Simulation summary

Q: What does DFT (r2SCAN) give for monoclinic SiC3 [Cm, #8]?
A: The average nearest-neighbor distance around Si (CN = 4) is 1.818 Å and the average nearest-neighbor distance around C (CN = 4) is 1.731 Å.

Q: What does DFT-PBE give for tetragonal Pt-Co-Al compound PtCoAl [I4mm, #107]?
A: The net spin moment is 0.31 μ_B/atom.

Q: What does DFT (r2SCAN) give for N at the O position (N_O) (next to 3 Mg and 1 Zn) in orthorhombic ordered Mg0.4Zn0.6O [Imm2, #44] (10% N-doped)?
A: The net μ_spin per cell is 1 μ_B.

Q: What does DFT-PBE give for Ti at the Ga position (Ti_Ga) (site 1 of 5) in trigonal Ga5AlAs6 (gallium aluminum arsenide) [P3m1, #156] (site fraction 1/15) (remark: doubtful)?
A: The substitution energy E_sub is 0.46 eV.

Task: estimate the DFT-PBE result for the (11-20) surface of ZrMoN2 [P-6m2] (8.8 Å film).
Answer: DOS within ~0.2 eV of EF 0.499 states/eV per atom

Task: estimate the HSE06@PBE result for the (001) surface plane of galena (PbS) [Fm-3m, #225] (11.8-Å-thick slab).
Answer: electron affinity χ 3.02 eV
Experiment gives PbS (Fm-3m) an electron affinity of 4.6 eV (300 K).

Task: estimate the HSE06@PBE result for trigonal LaLi3CSe [P3m1, #156].
Answer: calculated lowest direct bandgap 2.727 eV

Q: What does HSE06@PBE give for the (001) surface of GeSi3 [P2/m] (6.8 Å film, hydrogen-capped)?
A: The electron affinity χ is 3.28 eV.

Task: estimate the DFT (LDA) result for monoclinic TiSnS4 (titanium tin sulfide) [P2/m, #10].
Answer: mean atomic volume 19.7 A^3/atom

Q: What does HSE06@PBE give for a free-standing 2D crystal of 1T-PtS2 (3-layer slab)?
A: The ionization potential (IP) is 5.93 eV.

Task: estimate the DFT-PBEsol result for the (010) surface plane of orthorhombic MgZn2O3 (magnesium zinc oxide) [Imm2, #44] (4.8-Å-thick slab).
Answer: surface formation energy 1.11 J/m^2

Task: estimate the RPBE result for rock salt LiH (001) (22.1-Å-thick slab).
Answer: ionization potential (IP) 4.10 eV

Task: estimate the SevenNet-l3i5 (machine-learned potential) result for a neutral Y vacancy in M'-YTaO4 [P2/c] (24-atom cell, from the pure elements).
Answer: E_form 12.95 eV

Q: What does SevenNet-0+D3(BJ) (machine-learned potential) give for the (11-20) surface plane of rhombohedral GaAlO3 (gallium aluminum oxide) [R3c, #161] (7.3-Å-thick slab)?
A: The surface formation energy is 1.82 J/m^2.

Q: What does revPBE give for a neutral Ga vacancy in InGaAlAs3 [Pmm2] (24-atom cell, from the pure elements) (remark: doubtful: it includes the strain energy of another functional's geometry)?
A: The E_form is 2.39 eV.

Task: estimate the DFT (LDA) result for the (110) surface plane of orthorhombic Re2AlB2 (rhenium aluminum boride) [Cmmm, #65] (5.9-Å-thick slab).
Answer: work function Φ 5.11 eV